1. a-InGaZnO4 cooled at a rate of 3 × 10¹² K/s, O atom (bonded to 1 In, 1 Ga and 2 Zn; 3.30 Å from the defect) at an O vacancy holding two H (charge +2; as one H on metal and a hydroxyl; the missing O was bonded to 2 In and 1 Ga; nearest metals Ga at 1.9 Å, In at 2.0 Å, In at 2.3 Å, Ga at 3.3 Å and Zn at 3.6 Å): LAK on r2SCAN geometries (remark: such values missed their lab check; a learned potential made the glass) C_Q (e²qQ/h) of ¹⁷O -2.23 MHz